First-principles data

Crystal & Space group & Case & Functional & Remark & Result \\
\hline
cubic LiPt$_{3}$ & Pm$\bar{3}$m, No. 221 & - & PBEsol & - & compression modulus 213 GPa \\
tetragonal Ti$_{2}$Fe$_{2}$Rh$_{2}$SiAl & P$\bar{4}$m2, No. 115 & - & AM05 & - & magnetic moment 0.11 μB/atom \\
trigonal Li$_{2}$HfBr$_{6}$ & P$\bar{3}$1m, No. 162 & - & LDA & doubtful & m$_{e}$* 2.11 m0 \\
rhombohedral GeSi$_{3}$C$_{3}$ & R3m, No. 160 & 10 GPa & r2SCAN & - & atomic volume 11.4 Å3/atom \\
tetragonal KGaSe$_{2}$ & I$\bar{4}$2d, No. 122 & - & r2SCAN & - & hole effective mass m$_{h}$* harmonically averaged over directions 0.613 m0 \\
LaCuAl & P-6m2 & on the lattice of LaPdAl & MS-PBEl & - & density of electronic states g(E) within roughly 0.2 eV on either side of the Fermi level 1.183 states/eV per atom; Fermi velocity averaged over the Fermi surface 2.896 10⁵ m/s \\
α-UH2O4 & - & +3% biaxial strain in the (100) plane, other dimensions held & r2SCAN & - & m$_{e}$* 4.85 m0 \\
orthorhombic BaIr$_{2}$Ga$_{5}$ & Immm, No. 71 & - & PBEsol & without LO-TO splitting & highest phonon wavenumber at q = 0 (without LO–TO splitting) 326 cm^-1 \\
Yb2O2S & P-3m1 & at 3 GPa & N12-SX & 4f levels left out & calculated band gap 4.44 eV \\
orthorhombic MgNiGaO$_{4}$ & Imma, No. 74 & +1% (100) biaxial strain & PBEsol & - & magnetic moment 0.14 μB/atom \\
Ce2CoRuSi2 & P-4m2 & - & MACE-MPA-0 (machine-learned potential) & - & atomic volume 19.1 Å3/atom \\
rhombohedral Cr$_{6}$SnSi & R$\bar{3}$, No. 148 & - & HSE06 & - & calculated band gap 0.00 eV \\
rhombohedral GaS & R$\bar{3}$m, No. 166 & -1% (10$\bar{1}$0) biaxial strain & r2SCAN+rVV10 & - & m$_{e}$* 0.52 m0 \\
orthorhombic InNi$_{4}$ & Immm, No. 71 & in the unit cell of PtNi$_{4}$ & PBEsol & - & magnetic moment 0.16 μB/atom \\
trigonal CrSCl & P3m1, No. 156 & 6 GPa & rev-vdW-DF2 & - & largest single-site spin moment (m$_{max}$) 2.870 μB; magnetocrystalline anisotropy energy (MAE, easy axis positive) 0.014 meV atom⁻¹; magneto-crystalline anisotropy energy (MAE) per volume (positive values favour an easy axis) 0.132 MJ/m³; orbital magnetic moment μ$_{L}$ of the most magnetic species -0.015 μB \\
rhombohedral Mg$_{2}$CoZn$_{3}$ & R$\bar{3}$m, No. 166 & [11$\bar{2}$0], [1$\bar{1}$00] shear strain component = +1.2% & HSE06 & - & density of electronic states g(E) within roughly 0.2 eV on either side of the Fermi level 0.429 states/eV per atom; E(ε) − E(0) 0.271 meV atom⁻¹; shearing stress (τ) 0.529 GPa \\
Ag2In2S3Te & C2 & - & PBEsol & - & calculated direct band gap 0.207 eV \\
orthorhombic Au$_{2}$HgSiS$_{2}$Se$_{2}$ & Fmm2, No. 42 & - & HSE06 & - & ΔE$_{f}$ -0.22 eV atom⁻¹ \\
triclinic NaZn$_{2}$AlSe$_{4}$ & P1, No. 1 & - & r2SCAN & doubtful: it includes the strain energy of another functional's geometry & ΔE$_{f}$ -0.96 eV atom⁻¹ \\
orthorhombic Sr$_{4}$TiCoO$_{8}$ & Cmmm, No. 65 & - & MACE-MPA-0 (machine-learned potential) & - & VRH shear modulus G 46.39 GPa; modulus of elasticity (Hill average) 119.6 GPa; Poisson's ratio (Voigt–Reuss–Hill average) 0.289; polycrystalline longitudinal sound velocity 5.535 km/s; polycrystalline transverse sound velocity 3.017 km/s; Debye characteristic temperature from elastic data 419.5 K \\
hexagonal Zr$_{3}$Co$_{2}$Cu$_{3}$ & P$\bar{6}$2m, No. 189 & uniaxial strain ε = -2.25% along [0001] & HSE06 & - & density of electronic states g(E) within roughly 0.2 eV on either side of the Fermi level 0.489 states/eV per atom \\
rhombohedral Ga$_{6}$AsBi$_{5}$ & R3, No. 146 & - & r2SCAN & - & ΔE$_{f}$ -0.06 eV atom⁻¹ \\
layered hexagonal MgMoN$_{2}$ & - & [11$\bar{2}$0], [0001] shear strain component = +4.5% & HSE06 & - & calculated band gap 1.20 eV \\
orthorhombic Cu$_{3}$AsS$_{3}$Se & Amm2, No. 38 & - & r2SCAN-L & doubtful: it includes the strain energy of another functional's geometry & energy per atom referenced to the Cm atomic arrangement 1.442 meV atom⁻¹ \\